Simulation summary

## Ca2Pd2In3 [C2/m]
DFT (r2SCAN) results
Pd quadrupolar coupling magnitude: 127 MHz
highest zero-field quadrupole resonance frequency of the Pd nuclei: 37.6 MHz

## CaLaGa3OS6 [P2_1]
DFT (r2SCAN) results
La quadrupolar coupling magnitude: 40.8 MHz
highest zero-field quadrupole resonance frequency of the La nuclei: 7.90 MHz
O-site V_zz: -5.06 ×10²¹ V/m²
EFG asymmetry parameter η at the O site: 0.91
O quadrupolar coupling magnitude: 3.13 MHz
highest zero-field quadrupole resonance frequency of the O nuclei: 0.841 MHz

## Hf6CrGa2 [P-62m]
DFT (r2SCAN) results
Ga quadrupolar coupling magnitude: 37.9 MHz
highest zero-field quadrupole resonance frequency of the Ga nuclei: 18.9 MHz

## LaY2ScSb4 [P2/m]
r²SCAN+rVV10 results
Sc quadrupolar coupling magnitude: 1.30 MHz
highest zero-field quadrupole resonance frequency of the Sc nuclei: 0.274 MHz

## Cs3K3CaI8 [R-3m]
r²SCAN+rVV10 results
K quadrupolar coupling magnitude: 0.950 MHz
highest zero-field quadrupole resonance frequency of the K nuclei: 0.486 MHz
Ca-site V_zz: 0.191 ×10²¹ V/m²
EFG asymmetry parameter η at the Ca site: 0.00
Ca quadrupolar coupling magnitude: 0.189 MHz
highest zero-field quadrupole resonance frequency of the Ca nuclei: 0.040 MHz

## ScGeSbO6 [P4_2nm]
DFT (r2SCAN) results
Ge quadrupolar coupling magnitude: 10.5 MHz
highest zero-field quadrupole resonance frequency of the Ge nuclei: 1.73 MHz
Sb-site V_zz: -4.54 ×10²¹ V/m²
EFG asymmetry parameter η at the Sb site: 0.16
Sb quadrupolar coupling magnitude: 59.6 MHz
highest zero-field quadrupole resonance frequency of the Sb nuclei: 17.8 MHz

## Ba8Sb4H2O [I4/mmm]
r²SCAN+rVV10 results
H quadrupolar coupling magnitude: 0.0035 MHz
highest zero-field quadrupole resonance frequency of the H nuclei: 0.0026 MHz

## LiTlTcBr6 [P-31c]
r²SCAN+rVV10 results
Br quadrupolar coupling magnitude: 243 MHz
highest zero-field quadrupole resonance frequency of the Br nuclei: 123 MHz

## TiIrPdZn [I-4m2]
DFT (r2SCAN) results
Pd quadrupolar coupling magnitude: 67.6 MHz
highest zero-field quadrupole resonance frequency of the Pd nuclei: 20.3 MHz
Zn-site V_zz: -0.69 ×10²¹ V/m²
EFG asymmetry parameter η at the Zn site: 0.00
Zn quadrupolar coupling magnitude: 2.05 MHz
highest zero-field quadrupole resonance frequency of the Zn nuclei: 0.615 MHz

## La4PdGa [C2/c]
DFT (r2SCAN) results
Ga quadrupolar coupling magnitude: 16.3 MHz
highest zero-field quadrupole resonance frequency of the Ga nuclei: 8.71 MHz

## CsRbSiTeSe2 [C2/m]
r²SCAN+rVV10 results
Rb quadrupolar coupling magnitude: 10.2 MHz
highest zero-field quadrupole resonance frequency of the Rb nuclei: 5.31 MHz
Si-site V_zz: -3.03 ×10²¹ V/m²
EFG asymmetry parameter η at the Si site: 0.73
Te-site V_zz: 54.1 ×10²¹ V/m²
EFG asymmetry parameter η at the Te site: 0.11

## NbCrFe [Imma]
DFT (r2SCAN) results
Cr quadrupolar coupling magnitude: 8.49 MHz
highest zero-field quadrupole resonance frequency of the Cr nuclei: 4.27 MHz
Fe-site V_zz: -2.97 ×10²¹ V/m²
EFG asymmetry parameter η at the Fe site: 0.52

## Ba4GdSbO8 [Cmmm]
DFT (r2SCAN) results
Sb quadrupolar coupling magnitude: 18.4 MHz
highest zero-field quadrupole resonance frequency of the Sb nuclei: 5.14 MHz

## Hf2PdAl2 [P4/mbm]
DFT (r2SCAN) results
Pd quadrupolar coupling magnitude: 80.9 MHz
highest zero-field quadrupole resonance frequency of the Pd nuclei: 24.3 MHz
Al-site V_zz: -1.08 ×10²¹ V/m²
EFG asymmetry parameter η at the Al site: 0.68
Al quadrupolar coupling magnitude: 3.82 MHz
highest zero-field quadrupole resonance frequency of the Al nuclei: 1.06 MHz

## Cs4RbNaBi2 [P-6m2]
r²SCAN+rVV10 results
Na quadrupolar coupling magnitude: 3.28 MHz
highest zero-field quadrupole resonance frequency of the Na nuclei: 1.64 MHz

## Ti2Co3In [P4/mmm]
DFT (r2SCAN) results
In quadrupolar coupling magnitude: 190 MHz
highest zero-field quadrupole resonance frequency of the In nuclei: 31.6 MHz